Computed values

1. acetylacetone (enol) adsorbed on α-quartz SiO2(0001) with 9.7 geminal silanols per nm², non-dissociative adsorption, θ = 0.70 nm⁻²: r2SCAN+rVV10 (remark: this method missed its lab check) adsorption energy, negative when adsorption is favourable -0.67 eV